With r²SCAN on r²SCAN+rVV10 geometries, we obtain for a surface Ir atom (bonded to H and 9 Ir; level with the adsorbate-free surface's top heavy atom; one of 4 alike) beside the adsorbed product of the step SiH3* → SiH2* + H* (earlier: SiH4 dissociates at its bond to H) on clean Ir(111) surface (coverage 0.98 per nm²) (remark: one H had left the Si atom beforehand, which the equation doesn't show; the product may have lower forms) a Bader charge of Ir (ground state) of -0.03 e and a Bader charge of Ir (with the core hole, counting its charge) of -0.19 e.